DFT results

wurtzite gallium mononitride, vacancy-tin pair (V_Ga–Sn_Ga), most stable geometry for each charge state / DFT-r2SCAN (remark: not checked against measurements) / (−/2−) level relative to the valence band maximum 1.50 eV / pressure dependence of the (-1/-2) level above EV, d(ET − EV)/dP 5 meV/GPa / linear pressure coefficient of E_CBM − ε(-1/-2) 31 meV/GPa
Mo–O bond-breaking reaction of MoO₂(OH)-OMoO₂OH (MoO₃ cluster model) in water with NH₂OH as the O-nucleophile, 3 additional explicit water molecules, 1 M etchant, alternative to the lowest pathway found, incoming group binds to the metal first / LC-ωPBE-D3(BJ)/SMD//B3LYP-D4 (remark: this method missed its lab check; the metal has fewer neighbors than in many solids, so may react far more easily than its film; the metal may hold too few waters; ωB97M-V's barriers on metals are below measured ones; forms with a further bridge, which can be much lower, were left out) / Δ‡G at 25 °C (greatest increase from the reactants or any preceding local minimum) 42.1 kJ/mol
amorphous 5:1:3 indium-gallium-zinc oxide, O atom (neighbours In at 2.12 Å (which has 6 O), In at 2.24 Å (6 O), In at 2.24 Å (6 O), Zn at 2.48 Å (5 O)), defect-free quenched configuration #6, spectral broadening 1 eV, measured ZnO peak used as the energy calibration standard / r2SCAN with half a core hole (remark: such values missed their lab check; a learned potential made the glass) / oxygen K-edge XAS onset (0.25 Mb cross-section threshold) 531.01 eV / centre of gravity of the oxygen K-edge X-ray absorption spectrum over 528–548 eV 537.89 eV / O K-edge XANES peak energy (peak 1 of 4) 533.2 eV / energy position of oxygen K-edge XANES peak 2 of 4 536.8 eV / energy of the 3rd of 4 peaks in the O K-edge XAS spectrum 538.8 eV / energy of the 4th of 4 peaks in the oxygen K-edge X-ray absorption spectrum 543.7 eV
the reaction HfBr4* + H* → HfBr3* + HBr* on Si-terminated HfSi(210) (axes b < c < a) / r2SCAN+rVV10//rev-vdW-DF2 (remark: the same calculation in rev-vdW-DF2 missed its lab check; the saddle is only one stage's, and another may be higher; DFT didn't follow the whole path) / activation energy Ea (reference: reactants adsorbed separately) 2.05 eV